crystal; space group; system; theory; result; experiment
GdVB4; P6/mmm; -; DFT (r2SCAN); formation enthalpy -0.67 eV atom⁻¹; -
BClGeN2; P3; -; r2SCAN+rVV10; "mass per unit volume 2.64 g/cm³; energy above the convex hull of competing phases 40 meV per atom; crystal binding energy relative to isolated atoms 5.15 eV atom⁻¹"; -
AgGaNb2S5; Pmn21; -; r2SCAN+rVV10; "mass per unit volume 5.11 g/cm³; energy above the convex hull of competing phases 38 meV per atom"; -
thallium gallium selenide; I4/mcm; start: r²SCAN; GW (G0W0@r2SCAN); calculated bandgap energy 1.46 eV; TlGaSe2 (monoclinic, C2/c): band gap = 1.95 eV (indirect)